Calculated properties

formula, symmetry, case, functional, remark, result, expt.
monoclinic ZrO₂, -, +2.25% shear strain between [100] and [010], HLE17, -, me* 1.87 m₀, -
La2 O6 Pb1 Sr1, R3̄, -, GGA-PBEsol, -, harmonic mean of the directional hole effective masses 1.137 m₀; median energy of optical excitations 7.040 eV, -
Cu6 Ge1 Mg1, P4/mmm, -, GGA-PBEsol, without LO-TO splitting, highest Γ-point phonon frequency 307 cm^-1, -
PtFeP2, P21/m, -, SCAN+rVV10, -, density of states within about 0.2 eV of the Fermi energy 0.325 states/eV per atom; spin polarization near the Fermi level 52.98 %; maximum site-projected spin moment 0.461 μB, -
Ag7 Cr1, I4/mmm, -, GGA-PBEsol, not the ground state; doubtful, density of states within about 0.4 eV of the Fermi energy 0.372 states/eV per atom, -
Fe1 Mo2 Pt9, P4/mmm, on the lattice of Cr2FePt9, GGA-PBEsol, doubtful, density of states within about 0.4 eV of the Fermi energy 1.054 states/eV per atom; spin polarization near the Fermi level -34.00 %; G_VRH 122.6 GPa; Young's modulus E in the Hill approximation 326.0 GPa; C11 430.1 GPa; C12 266.0 GPa, -
I6 K2 Te1, I4/m, -, r²SCAN, -, formation energy per atom -1.01 eV/atom, -
Al1 Cr4 Cu1 Se8, F4̄3m, +2% uniaxial strain along [110], HSE, -, maximum site-projected spin moment 3.203 μB, -
Nb3B4, Immm, +4.5% shear strain between [010] and [100], GGA-PBEsol, -, calculated bandgap energy 0.00 eV, "unstrained Nb3B4 (Immm): band gap = 0 eV (metallic, no gap)"
LaAgTiO4, P4/nmm, -, r²SCAN, -, me* 0.71 m₀, -
double perovskite Ba₂ZnMoO₆, -, -, GGA-PBEsol, doubtful, bulk modulus K 142 GPa, -
Al4 Co7 Sn1, P3̄m1, -, HSEsol, -, net magnetization 0.89 Bohr magnetons per atom, -
Ca1 Ge2 Mg1 P4, I4̄, -, PET-MAD-S 1.6+D3(BJ) (machine-learned potential), -, cell volume per atom 22.5 Å3/atom, -
Ba1 H1 I1 Se1, P6₃mc, -, DD-PBE0, -, calculated minimum direct band gap 5.328 eV, -
O1 S8, Pca2₁, at 6 GPa, rev-vdW-DF2, -, me* 1.07 m₀, -
Cs1 Se4 Ta1 Tl2, I4̄2m, -, optB88-vdW, doubtful, harmonic mean of the directional hole effective masses 0.670 m₀, -
WCo5PtAl, Amm2, -, MACE-MPA-0 (machine-learned potential), -, formation energy per atom -0.17 eV/atom, -
In4 N1 P2 Sb1, Pm, -, r²SCAN, -, density of states within about 0.2 eV of the Fermi energy 0.156 states/eV per atom, -
Ir2 Ru1 Si2, P3̄m1, -, GGA-PBEsol, -, lowest zone-center optical phonon frequency (negative if imaginary) 123.4 cm^-1, -
AuIn2, Fm-3m, "+1.5% uniaxial strain along [111], other dimensions held", r²SCAN, -, nearest-neighbor distance averaged over all atoms 2.858 angstrom; d_min(In–first shell) 2.858 angstrom; longest In–X distance (X = first-shell neighbor) 2.873 angstrom, -
Co1 Ru1 Ta2, P4/mmm, at 4 GPa, GGA-PBEsol, -, density of states within about 0.4 eV of the Fermi energy 0.934 states/eV per atom; maximum site-projected spin moment 1.107 μB, -
Bi1 O4 Ta1, P4̄m2, -, mBJ, -, harmonic mean of the directional hole effective masses 0.981 m₀, -
wurtzite MnS, -, at 1.5 GPa, WC, "not the ground state; doubtful: differences from other cells or methods may come from unequal k-meshes, smearings or other settings", net magnetization 2.37 Bohr magnetons per atom, -
elpasolite Cs₂NaYbCl₆, -, +1.2% biaxial strain in the (001) plane, GGA-PBEsol, 4f levels left out, calculated minimum direct band gap 5.343 eV, -
WSi4C5, R3m, -, GGA-PBEsol, -, formation energy per atom -0.03 eV/atom, -
Al1 Cu1 Fe1 Ru1, F4̄3m, -, DFT-LDA, -, formation energy per atom -0.04 eV/atom, -
Cd1 Cs2 Ge1 O4, I4̄, -, HSE, -, calculated minimum direct band gap 4.235 eV, -
Ag2 Co1 Ru2, R3m, spins up-up-down, BEEF-vdW, -, density of states within about 0.4 eV of the Fermi energy 1.010 states/eV per atom; spin polarization near the Fermi level -7.17 %; maximum site-projected spin moment 1.693 μB; ΔE with respect to the parallel-spin start -0.770 meV per Co atom, -
ordered Hg₀.₈Zn₀.₂Se₀.₂Te₀.₈, I4̄m2, -2% biaxial strain in the (001) plane, SOGGA, -, cell volume per atom 31.2 Å3/atom, -
SrMnSn, P4/nmm, at 2 GPa, r²SCAN, doubtful: the gap is so narrow that the bands may be crossed or inverted, calculated bandgap energy 0.05 eV, -
Mn2 P2 Ti1, I4/mmm, -, PBEsol+SOC, -, density of states within about 0.2 eV of the Fermi energy 0.990 states/eV per atom, -
As2 Cu1 Eu2 Ni1, P6̄m2, -, r²SCAN, -, density of states within about 0.2 eV of the Fermi energy 1.984 states/eV per atom; spin polarization near the Fermi level 91.02 %; maximum site-projected spin moment 6.789 μB, -